DFT results

formula & symmetry & system & method & theoretical density [g/cm³] & mean nearest-neighbor separation [Å] & a [Å] & b [Å] & c-axis lattice parameter [Å] & lattice angle β of the conventional cell [deg] \\
\hline
Bi$_2$Ag$_2$CuFr$_3$ & C2/m, #12 & ordered, space group C2/m, 33% unlike pairs & PBEsol & 7.566 & 3.144 & 11.54 & 6.744 & 15.98 & 105.3 \\